Compound & Symmetry & Case & Theory & Remark & Result \\
\hline
Zr₃Zn₄In₂(110) & C2/m & 7.9 Å film & r²SCAN & - & WF 4.24 eV \\
Ba₃ZrTi₂O₉ & P3̄m1 & neutral Zr on the Ba site (Zr_Ba) (site 2 of 2), 30-atom cell & HSE06 & - & calculated HOMO-LUMO gap 0.000 eV \\
Y₃ZrO & R3̄m & - & r²SCAN & - & mean density of states in a window of roughly ±0.4 eV centred on EF 1.129 states/eV per atom \\
RbLaTl₂Br₆ & R3 & - & r²SCAN & - & calculated largest energy gap near the Fermi level 3.852 eV; calculated HOMO-LUMO gap 3.852 eV \\
MgLa₄Cu & P4/mmm & - & PET-OMAD-S (machine-learned potential) & doubtful: it relaxed to a cell whose proportions differ from the given one's by over 8% & mean atomic volume 28.9 Å3/atom \\
SrRuOsO₆ & P312 & substitutional S on the O site (S_O), 5.56% S & TASK & doubtful: a missing or small moment may come from starting with too little spin, or none & maximum local spin moment 0.055 μB \\
Y₄ScAs₅(001) & I4/m & 8.5 Å film & HSE06 & doubtful: it includes the strain energy of another functional's geometry & specific surface energy 0.70 J m-2 \\
BaAl₂Ge₂ & I4/mmm & - & HSE06 & doubtful: it includes the strain energy of another functional's geometry & formation energy per atom -0.44 eV per atom \\
Co4InSe8 & F-43m & Ge substituting for In, 1 in 4 & r²SCAN & - & lattice parameter a 10.20 Å; average distance from the dopant site to its 4 nearest neighbors 2.402 Å; change in cell volume per atom -0.963 % \\
SrI₂ & R3̄m & substitutional Se on the I site (Se_I) (site 2 of 2), 1 in 16 & HSE06+D3 & doubtful: two programs disagree under rVV10 & maximum local spin moment 0.510 μB \\
AuCrTe2 & R-3m & (11-20) surface, 3.9 Å film & r²SCAN & - & specific surface energy 0.39 J m-2 \\
PdAu₂Ag₅ & Pbam & - & LDA & doubtful: it includes the strain energy of another functional's geometry & formation energy per atom -0.04 eV per atom \\